Calculated properties

r2SCAN+D3(BJ) gives a sheet of CuC2NH2Br (space group P-1) (1 layer) a VBM depth below vacuum of 4.6 eV.
DFT (r2SCAN) gives the (001) monoclinic manganese metagermanate surface (10.3 Å thick layer) (remark: not the ground state) an E_surf of 1.1 J m-2.
DFT (PBEsol) predicts that Fe4Pd4Ni5 (space group I4/m) has an elastic stiffness coefficient c13 of 179.0 GPa, an elastic stiffness coefficient c33 of 246.6 GPa, an elastic stiffness coefficient c44 of 117.9 GPa, a largest atomic spin magnetic moment of 2.957 Bohr magnetons, a Poisson's ratio from the Hill-averaged bulk and shear moduli of 0.336 and an aggregate compressional wave velocity VP of 5.536 km/s.
rev-vdW-DF2 predicts that a neutral Ir-on-Al antisite in Ir7Al (space group Fm-3m) (32-atom cell, Al-rich) (remark: doubtful: it includes the strain energy of another functional's geometry) has a ΔEf of 2.2 eV.